Calculated properties

Q: What does TASK give for the Ga_As defect near the HfO₂-on-GaAs(110) interface (7.3 Å deep in GaAs, measured from interface 1 (upper (110) face of GaAs against HfO₂), 4 Ga neighbours) (remark: one site in one model; shallow levels aren't counted)?
A: The stable charge with the Fermi level at the VBM of GaAs is 0.00 e and the stable charge with the Fermi level at the CBM of GaAs is -2 e.

Q: What does G0W0@ωB97X-D3(BJ)//ωB97X-D3(BJ) give for gaseous Si(NMe2)3 (name: tris(dimethylamido)silicon) (remark: not checked against measurements)?
A: The binding energy of occupied level 1 (counted from the highest, with levels of like energy grouped) is 6.5 eV, the binding energy of occupied level 2 (counted from the highest, with levels of like energy grouped) is 8.4 eV, the binding energy of occupied level 3 (counted from the highest, with levels of like energy grouped) is 8.6 eV, the binding energy of occupied level 4 (counted from the highest, with levels of like energy grouped) is 8.8 eV, the binding energy of occupied level 5 (counted from the highest, with levels of like energy grouped) is 9.5 eV and the binding energy of occupied level 6 (counted from the highest, with levels of like energy grouped) is 12.1 eV.

Task: estimate the HSE06 on r2SCAN geometries result for an ordered substitutional alloy with Pb occupying 1/16 of the Ge sites in germanium [#227] (electrically neutral F4̄3m cell of Ge₁₅Pb, shear loading along [112̄] on (111), fully relaxed apart from the imposed shear) (remark: not checked against measurements; a rough estimate, from a coarse k-mesh; earlier instabilities weren't tested).
Answer: ideal shear strength (estimated at r2SCAN's peak strain) 5.44 GPa

Q: What does r2SCAN on r2SCAN+rVV10 geometries give for a C atom (bonded to 3 H and N; 2.0 Å above the adsorbate-free surface's top heavy atom; one of 2 alike) of intact adsorbed HfCp(NMe2)3 on hydroxylated anatase TiO2(001), with 4.7 terminal OH per nm² (coverage 0.78 per nm²) (remark: the real surface's full reconstruction is left out; at best metastable, as a reacted form is lower)?
A: The Bader charge of C (ground state) is 0.41 e, the Bader charge of C (with the core hole, counting its charge) is -0.73 e, the adsorbate's gain of Bader electrons with the core hole (which overstates the charge transfer) is 0.08 and the range of the initial-state C 1s shifts over the like atoms (highest less lowest) is 0.25 eV.

Q: What does DFT-PBEsol give for V2AlC [P63/mmc] (MAX-phase structure, in tension along [10-10], other stresses relaxed)?
A: The true tensile stress (at 30% tensile strain) is 31.8 GPa and the true tensile stress (at 32.5% tensile strain) is 31.0 GPa.

Q: What does TASK give for O on N's site with added H near the interface of pseudomorphic Al0.25Ga0.75N on GaN(0001) (3.4 Å into the Al0.25Ga0.75N from interface 1, the Ga face, (0001), of GaN against Al0.25Ga0.75N) (remark: one site in one model; a metastable level in HSE06; the same calculation in HSE06 missed its lab check)?
A: The transition level above valence band of GaN (+1/0) is 0.90 eV.

Task: estimate the harmonic transition-state theory on RPBE//rev-vdW-DF2 result for the reaction Al(iPr-amd)Cl2* → AlCl2* + iPr-amd* on Al/Cu-terminated η2-CuAl(001) (axes b < c < a) (iPr-amd: N,N'-diisopropylacetamidinate).
Answer: log10 of the backward rate constant in s⁻¹ (300 °C, per site at unit coverages) 8.0 and log10 of the reaction probability per collision from the gas (300 °C) -12.5

Q: What does r2SCAN on HSE06 geometries give for Si on P's site in zinc-blende GaP [F-43m] (charge 0, spin 1/2, about Cs symmetry, nucleus: P with 4 Ga at 2.36 to 2.39 Å, 3.82 Å from the atom with the most spin, mean of 2 alike) (remark: probably depends on the cell's size; sensitive to the k-mesh)?
A: The net spin on the atom (in its Voronoi cell) is 0.047 electrons.

Q: What does HSE06 on r2SCAN geometries give for an O atom (bonded to 1 Ga and 3 Zn; to 4 Zn without the defect; 3.75 Å from the defect) at interstitial H (charge +1; as a hydroxyl; nearest metals Zn at 2.3 Å, Zn at 2.4 Å, Ga at 2.6 Å, Zn at 2.7 Å and Zn at 3.1 Å) in amorphous Ga-Zn-O with Ga:Zn = 1:2 (remark: such values missed their lab check; a learned potential made the glass; includes a lasting rearrangement of the glass)?
A: The quadrupole coupling C_Q of ¹⁷O is -2.17 MHz.

Task: estimate the ωB97M-V/C-PCM//B3LYP-D4 with no outer waters and a literature proton hydration energy result for the solution-phase ionization [TaO(C₂H₄NO₂)(OH)₃]⁻ + H₂O ⇄ [TaO(C₂H₄NO₂)(OH)₄]²⁻ + H⁺ (solvent: water) (ligand, in any protonation state: glycinate) (remark: the same calculation in ωB97M-V/SMD missed its lab check).
Answer: pKa at 25 °C 17.7

Task: estimate the optB88-vdW//rev-vdW-DF2 result for the reaction SiCl2CH3* → SiClCH3* + Cl* on Co/Si-terminated CoSi2(110) (remark: the same calculation in rev-vdW-DF2 missed its lab check).
Answer: activation barrier from the adsorbed reactant 0.21 eV

Q: What does HSE06 ΔSCF give for an N atom (bonded to 3 Si at 1.65 to 1.78 Å; 2.8 Å from the defect's centre; 3.7 Å into the amorphous Si3N4 from the other interface) at an N vacancy (charge +1; 4.3 Å into the amorphous Si3N4 from the interface) in a stack of Si₃N₄/Si(001) interface (remark: atoms' shifts narrowly missed their lab check; one small model of the interface)?
A: The core-level N 1s binding-energy shift (relative to the same atom without the defect) is 1.42 eV.

Q: What does rev-vdW-DF2 give for an ordered monolayer of the amine C10H6F17N (R-NH2 → RNH2*, R = 1H,1H,2H,2H-perfluorodecyl) on bare Al(111) (3.63 molecules per nm², 1 per cell) (remark: not checked against measurements; a thicker slab binds a little more weakly)?
A: The reaction energy per molecule (from the uncoated surface and the gas, negative if favourable) is -1.40 eV and the reaction energy per area (from the uncoated surface and the gas, negative if favourable) is -5.1 eV/nm².

Task: estimate the B3LYP-D4/C-PCM result for the reaction intermediate for Ge–Si bond cleavage by NH₂O⁻ in the SiGe cluster model GeH(SiH₃)(OH)-SiH₃ in aqueous solution (3 further explicit waters, etchant at 1 mol/L, direct path with no adduct; at this point: with the bond broken and a new group on the center).
Answer: Ge-Si distance (bond to the leaving group) 4.255 Å

Task: estimate the HSE06-D3(BJ)//r2SCAN+rVV10 result for the ligand transfer Cl* + HI → I* + HCl, which hands I to a top Mg atom (originally bonded to 5 Cl) on (101̄4) facet of MgCl₂ (surface area of 1.56 nm² per cell) (remark: not checked against measurements; includes a rearrangement after desorption).
Answer: desorption energy of the gaseous product -0.24 eV

Task: estimate the r2SCAN with half a core hole result for an O atom (neighbours Ga at 1.81 Å (which has 4 O), Zn at 1.91 Å (4 O), Zn at 1.94 Å (4 O)) in amorphous Ga-Zn-O with Ga:Zn = 2:1 (defect-free, melt-quenched sample 1, broadened by 1 eV, energy scale aligned to the experimental peak of ZnO) (remark: not checked against measurements; a learned potential made the glass).
Answer: peak cross-section of the O K-edge absorption (1st of 2 peaks) 1.16 Mb and peak cross-section of the O K-edge absorption (2nd of 2 peaks) 0.47 Mb